Formula  Space group  Theory  Bulk modulus [GPa]
cubic MgScPtZn  F-43m, No. 216  GGA-PBEsol  106